Calculated properties

## bare Co(0001) surface, surface Co atom (bonded to 9 Co, and to 2 C of the adsorbate; 0.2 Å above the adsorbate-free surface's top heavy atom) beside reacted EtI (split into C2H5 (on Co) and I (on Co)), adsorbed at a surface density of 1.19 × 10¹⁴ per cm²
PBEsol ΔSCF on r2SCAN+rVV10 geometries results
remark: its lab check passed, but had no case like this; its calibration, in a metal, may not carry over; other products may be lower; about the mean of a spin-split line
E_B(Co 2p3/2) (E_F = 0, calibrated to one experimental line): 778.23 eV